Simulation summary

Y2AuAg3 (P4mm)
functional: HSE12
calculated band gap: 0.00 eV

Nb2RuIrO8 (Imm2), +1.5% biaxial strain in the (001) plane
functional: r2SCAN meta-GGA
remark: doubtful
elastic strain energy: 5.706 meV atom⁻¹

SnS, sheet, on the lattice of SnSe
functional: DFT (PBEsol)
electron effective mass m*: 0.21 m₀

CdB2C8N8 (P-3m1, No. 164)
functional: rev-vdW-DF2
isotropic shear modulus μ (Hill approximation): 6.41 GPa
aggregate Young's modulus Y (VRH): 17.09 GPa
C11: 30.84 GPa
C12: 16.26 GPa
C13: 8.34 GPa

LaY2Co2B2C3 (I4/mmm, No. 139)
functional: r2SCAN meta-GGA
near-Fermi-level density of states (DOS, window half-width ≈ 0.2 eV): 0.530 states/eV per atom
spin polarization near the Fermi level: -46.74 %
maximum local spin moment: 0.869 Bohr magnetons

CaRuN3 (Cmcm), on the lattice of CaFeN3
functional: r2SCAN meta-GGA
near-Fermi-level density of states (DOS, window half-width ≈ 0.2 eV): 0.434 states/eV per atom

Pd2Se3 (R-3m), at 2 GPa
functional: HSE06 hybrid DFT
near-Fermi-level density of states (DOS, window half-width ≈ 0.2 eV): 0.426 states/eV per atom

SrAg3Al2 (P6/mmm), +3% uniaxial strain along [0001]
functional: AM05
remark: doubtful
elastic strain energy: 5.904 meV atom⁻¹